Calculated properties

1. low-density a-InGaZnO₄ (ρ = 4.75 g/cm³), O atom (of a hydroxyl; neighbours Zn at 1.94 Å (which has 4 O), Zn at 2.13 Å (3 O), In at 2.17 Å (6 O); H at 0.972 Å; 0.97 Å from the defect) at interstitial H (charge -1; as a hydroxyl; nearest metals Zn at 2.4 Å, In at 2.5 Å, Zn at 2.5 Å, Zn at 2.9 Å and Ga at 3.1 Å): r2SCAN (remark: such values missed their lab check; a learned potential made the glass; metals trap two of the electrons, and in HSE06 such forms are almost never as stable as charge +1) ¹⁷O quadrupole coupling C_Q (eQV_zz/h) -6.11 MHz, asymmetry ηQ of the quadrupole coupling tensor 0.47
2. amorphous In-Ga-Zn oxide (In:Ga:Zn = 2:1:1), O atom (bonded to 1 In and 3 Zn at 1.88 to 2.30 Å), defect-free, quenched sample 6: r2SCAN with semicore states (remark: such values missed their lab check; a learned potential made the glass) ¹⁷O quadrupole coupling C_Q (eQV_zz/h) -1.58 MHz
3. amorphous indium gallium zinc oxide with an atomic ratio of In:Ga:Zn = 1:2:1, O atom (bonded to 2 In, 1 Ga and 1 Zn; to 2 In and 1 Ga without the defect; 3.93 Å from the defect) at an O vacancy holding two H (charge +2; as one H on metal and a hydroxyl; the missing O was bonded to 2 In, 1 Ga and 1 Zn; nearest metals Zn at 2.0 Å, Ga at 2.1 Å, In at 2.5 Å, In at 2.9 Å and Ga at 3.2 Å): HSE06 on r2SCAN geometries (remark: such values missed their lab check; a learned potential made the glass) ¹⁷O quadrupole coupling C_Q (eQV_zz/h) 4.03 MHz
4. amorphous Ga2O3, O atom (bonded to 3 Ga; 3.80 Å from the defect) at an O vacancy (charge +2; the missing O was bonded to 3 Ga; nearest metals Ga at 2.4 Å, Ga at 2.4 Å, Ga at 3.0 Å, Ga at 3.2 Å and Ga at 3.5 Å): r2SCAN (remark: such values missed their lab check; a learned potential made the glass; includes a lasting rearrangement of the glass) ¹⁷O quadrupole coupling C_Q (eQV_zz/h) 5.60 MHz, asymmetry ηQ of the quadrupole coupling tensor 0.19
5. amorphous In-Ga-Zn oxide (In:Ga:Zn = 3:1:2), O atom (bonded to 1 In, 1 Ga and 2 Zn at 1.91 to 2.11 Å), defect-free, quenched sample 1: LAK on r2SCAN geometries (remark: such values missed their lab check; a learned potential made the glass) ¹⁷O quadrupole coupling C_Q (eQV_zz/h) 1.56 MHz
6. In-Ga-O in the amorphous phase (In:Ga at. ratio 1:1), O atom (bonded to 1 In and 2 Ga at 1.86 to 2.07 Å), defect-free, quenched sample 1: LAK on r2SCAN geometries (remark: such values missed their lab check; a learned potential made the glass) ¹⁷O quadrupole coupling C_Q (eQV_zz/h) 5.31 MHz
7. amorphous indium gallium zinc oxide with an atomic ratio of In:Ga:Zn = 2:1:3, O atom (bonded to 2 In and 2 Zn; 3.21 Å from the defect) at interstitial H (charge +1; as a hydroxyl; nearest metals Zn at 2.3 Å, Zn at 2.4 Å, Ga at 2.5 Å, In at 2.9 Å and In at 2.9 Å): HSE06 on r2SCAN geometries (remark: such values missed their lab check; a learned potential made the glass) ¹⁷O quadrupole coupling C_Q (eQV_zz/h) -1.44 MHz
8. amorphous indium gallium zinc oxide with an atomic ratio of In:Ga:Zn = 1:1:2, O atom (bonded to 3 In and 1 Zn at 2.01 to 2.64 Å), defect-free, quenched sample 5: r2SCAN with semicore states (remark: such values missed their lab check; a learned potential made the glass) ¹⁷O quadrupole coupling C_Q (eQV_zz/h) -2.57 MHz
9. Ga-Zn-O in the amorphous phase (Ga:Zn at. ratio 5:1), O atom (bonded to 3 Ga; 3.51 Å from the defect) at interstitial H (charge +1; as a hydroxyl; nearest metals Ga at 2.4 Å, Zn at 2.4 Å, Ga at 2.6 Å, Ga at 3.1 Å and Ga at 3.2 Å): r2SCAN (remark: such values missed their lab check; a learned potential made the glass) ¹⁷O quadrupole coupling C_Q (eQV_zz/h) 5.24 MHz, asymmetry ηQ of the quadrupole coupling tensor 0.38
10. In-Zn-O in the amorphous phase (In:Zn at. ratio 1:5), O atom (bonded to 4 Zn at 1.89 to 2.39 Å), defect-free, quenched sample 2: r2SCAN with semicore states (remark: such values missed their lab check; a learned potential made the glass) ¹⁷O quadrupole coupling C_Q (eQV_zz/h) 2.97 MHz
11. amorphous indium gallium zinc oxide with an atomic ratio of In:Ga:Zn = 4:2:3, O atom (bonded to 2 In and 1 Ga at 1.88 to 2.11 Å), defect-free, quenched sample 1: r2SCAN with semicore states (remark: such values missed their lab check; a learned potential made the glass) ¹⁷O quadrupole coupling C_Q (eQV_zz/h) 4.27 MHz
12. amorphous In-Ga oxide (In:Ga = 3:1), O atom (bonded to 2 In and 1 Ga; to 4 In without the defect; 2.30 Å from the defect) at an O vacancy holding one H (charge -1; as H on metal; the missing O was bonded to 4 In; nearest metals Ga at 1.6 Å, In at 2.2 Å, In at 2.3 Å, In at 2.6 Å and In at 3.7 Å): LAK on r2SCAN geometries (remark: such values missed their lab check; a learned potential made the glass; it may ionize in a larger cell; metals trap two of the electrons, and in HSE06 such forms are almost never as stable as charge +1) ¹⁷O quadrupole coupling C_Q (eQV_zz/h) 2.87 MHz
13. amorphous In-Ga oxide (In:Ga = 2:1), O atom (bonded to 1 In and 2 Ga at 1.83 to 2.16 Å), defect-free, quenched sample 2: LAK on r2SCAN geometries (remark: such values missed their lab check; a learned potential made the glass) ¹⁷O quadrupole coupling C_Q (eQV_zz/h) 3.11 MHz
14. In-Zn-O in the amorphous phase (In:Zn at. ratio 1:3), O atom (bonded to 1 In and 3 Zn; 2.93 Å from the defect) at an O vacancy holding two H (charge +2; as one H on metal and a hydroxyl; the missing O was bonded to 3 In and 1 Zn; nearest metals Zn at 2.1 Å, In at 2.1 Å, In at 2.2 Å, In at 2.7 Å and Zn at 2.8 Å): LAK on r2SCAN geometries (remark: such values missed their lab check; a learned potential made the glass) ¹⁷O quadrupole coupling C_Q (eQV_zz/h) 2.90 MHz
15. amorphous indium gallium zinc oxide with an atomic ratio of In:Ga:Zn = 2:2:1, O atom (of a hydroxyl; neighbours Ga at 1.97 Å (which has 5 O), Ga at 1.99 Å (5 O), Zn at 2.37 Å (5 O); H at 0.990 Å; 0.99 Å from the defect) at interstitial H (charge +1; as a hydroxyl; nearest metals Ga at 2.3 Å, Ga at 2.5 Å, Ga at 2.5 Å, In at 2.6 Å and Zn at 3.0 Å): r2SCAN (remark: such values missed their lab check; a learned potential made the glass) ¹⁷O quadrupole coupling C_Q (eQV_zz/h) -5.05 MHz, asymmetry ηQ of the quadrupole coupling tensor 0.41